* gas-phase oxidative addition of H2O to IrH(PF3)3 to form IrH2(OH)(PF3)3: ωB97X-D3(BJ) O-H distance (broken bond, in the product) 2.68 Å, O-H Mayer bond order (broken bond, in the product) 0.00, Ir-O distance (new bond in the product) 2.07 Å, Ir-O Mayer bond order (new bond in the product) 0.67, Ir-H distance (new bond in the product) 1.62 Å, Ir-H Mayer bond order (new bond in the product) 0.79